DFT results

| formula | symmetry | theory | result |
|---|---|---|---|
| K3GePo3 | C2/c | r2SCAN+rVV10 | volume per atom 38.8 A^3/atom |
| orthorhombic BeHfTe | Cmcm, no. 63 | r2SCAN+rVV10 | crystallographic density D_x 8.72 g/cm3; E_compound − E_competing phases -39 meV/atom; cohesive energy per atom 5.02 eV atom⁻¹; density of states at the Fermi energy 0.21 per eV per atom |